r²SCAN predicts that Zr$_2$Ni$_3$Al$_5$ [Cmc2$_1$] has a modulus of rigidity of 73.0 GPa, a tensile modulus of 186 GPa, a Poisson ratio (ν) of 0.27, a D$_{calc}$ of 5.43 g cm⁻³, a bulk modulus B of 136 GPa and a universal anisotropy index A^U of 0.35.
r²SCAN predicts that RhPt$_3$Bi$_4$ [P2/m] has a modulus of rigidity of 34.4 GPa, a tensile modulus of 94.3 GPa, a Poisson ratio (ν) of 0.37, a D$_{calc}$ of 14 g cm⁻³, a bulk modulus B of 119 GPa and a universal anisotropy index A^U of 0.40.
r²SCAN predicts that La$_4$CoAg$_3$ [P4/mmm] has a modulus of rigidity of 19.0 GPa, a tensile modulus of 51.1 GPa, a Poisson ratio (ν) of 0.34, a D$_{calc}$ of 7.36 g cm⁻³, a bulk modulus B of 53.3 GPa and a universal anisotropy index A^U of 0.39.
r²SCAN predicts that Cu$_5$Ge$_2$Se$_7$ [C2] has a modulus of rigidity of 28.1 GPa, a tensile modulus of 74.5 GPa, a Poisson ratio (ν) of 0.32, a D$_{calc}$ of 5.67 g cm⁻³, a bulk modulus B of 70.3 GPa and a universal anisotropy index A^U of 0.81.
r²SCAN predicts that Ca$_2$Mg$_3$Ir [P6$_3$/mmc] has a modulus of rigidity of 20.7 GPa, a tensile modulus of 54.7 GPa, a Poisson ratio (ν) of 0.32, a D$_{calc}$ of 4.11 g cm⁻³, a bulk modulus B of 49.6 GPa and a universal anisotropy index A^U of 0.29.
r²SCAN predicts that Sc$_2$MnPt$_3$Si$_4$ [P$\bar{4}$m2] has a modulus of rigidity of 59.3 GPa, a tensile modulus of 158 GPa, a Poisson ratio (ν) of 0.33, a D$_{calc}$ of 8.73 g cm⁻³, a bulk modulus B of 152 GPa and a universal anisotropy index A^U of 0.20.
r²SCAN predicts that LaPdSi [P63/mmc] has a modulus of rigidity of 32.3 GPa, a tensile modulus of 87.1 GPa, a Poisson ratio (ν) of 0.35, a D$_{calc}$ of 6.71 g cm⁻³, a bulk modulus B of 94.0 GPa and a universal anisotropy index A^U of 0.19.
r2SCAN+U gives Ba$_3$NbV$_2$O$_9$ [Cm] a modulus of rigidity of 103 GPa, a tensile modulus of 253 GPa, a Poisson ratio (ν) of 0.23, a D$_{calc}$ of 6.40 g cm⁻³, a bulk modulus B of 157 GPa and a universal anisotropy index A^U of 0.09.
r2SCAN+rVV10 gives Sr8Bi4OF2 [I4/mmm] a modulus of rigidity of 28.3 GPa, a tensile modulus of 69.8 GPa, a Poisson ratio (ν) of 0.23, a D$_{calc}$ of 5.95 g cm⁻³, a bulk modulus B of 43.3 GPa and a universal anisotropy index A^U of 0.27.
r2SCAN+rVV10 predicts that Y$_3$In$_3$TiSe$_8$ [R$\bar{3}$m] has a modulus of rigidity of 26.0 GPa, a tensile modulus of 62.9 GPa, a Poisson ratio (ν) of 0.21, a D$_{calc}$ of 5.11 g cm⁻³, a bulk modulus B of 35.7 GPa and a universal anisotropy index A^U of 0.56.
r²SCAN gives Sc$_6$Ni$_5$Rh [Cmmm] a modulus of rigidity of 49.2 GPa, a tensile modulus of 130 GPa, a Poisson ratio (ν) of 0.32, a D$_{calc}$ of 5.84 g cm⁻³, a bulk modulus B of 121 GPa and a universal anisotropy index A^U of 0.03.
r2SCAN+rVV10 gives cubic K3Sb [Fm-3m] a modulus of rigidity of 8.8 GPa, a tensile modulus of 22.3 GPa, a Poisson ratio (ν) of 0.27, a D$_{calc}$ of 2.70 g cm⁻³, a bulk modulus B of 16.0 GPa and a universal anisotropy index A^U of 4.7. As measured, K3Sb (Fm-3m) has a density of 2.59 g/cm³ (cubic, BiF3 type, X-ray density).
r²SCAN predicts that MnCoGa2 [P4/mmm] has a modulus of rigidity of 77.3 GPa, a tensile modulus of 193 GPa, a Poisson ratio (ν) of 0.25, a D$_{calc}$ of 8.05 g cm⁻³, a bulk modulus B of 128 GPa and a universal anisotropy index A^U of 0.30.
r²SCAN predicts that Mg$_{14}$MnSn [Amm2] has a modulus of rigidity of 24.6 GPa, a tensile modulus of 61.7 GPa, a Poisson ratio (ν) of 0.26, a D$_{calc}$ of 2.43 g cm⁻³, a bulk modulus B of 42.2 GPa and a universal anisotropy index A^U of 0.08.
r²SCAN gives Ge$_3$Se$_4$ [C2/m] a modulus of rigidity of 23.5 GPa, a tensile modulus of 61.1 GPa, a Poisson ratio (ν) of 0.30, a D$_{calc}$ of 5.50 g cm⁻³, a bulk modulus B of 50.7 GPa and a universal anisotropy index A^U of 0.49.
r²SCAN gives Sr$_2$Rh$_3$PtGe$_4$ [P$\bar{4}$m2] a modulus of rigidity of 26.7 GPa, a tensile modulus of 74.4 GPa, a Poisson ratio (ν) of 0.39, a D$_{calc}$ of 8.52 g cm⁻³, a bulk modulus B of 113 GPa and a universal anisotropy index A^U of 2.3.